First-principles data

Task: estimate the HSE06-D3(BJ)//r2SCAN+rVV10 result for a neutral Sb atom on N's site in clean GaN(000-1)-(2×2) surface with Ga adatoms (surface cell area 1.05 nm²) (remark: r2SCAN+rVV10 missed its lab check).
Answer: ΔE_seg, 5th atomic layer → outermost-layer site bearing an adatom (< 0 if favourable) -4.66 eV, segregation energy E(threefold top-layer site) − E(atomic layer 5) -4.12 eV and energy change on moving the solute from the fifth to the third atomic layer (negative if favourable) -2.40 eV